Calculated properties

r2SCAN+rVV10 predicts that Li₅AlSi₂O₈ (C2) has a shear modulus of 47 GPa and a Young's modulus of 119 GPa.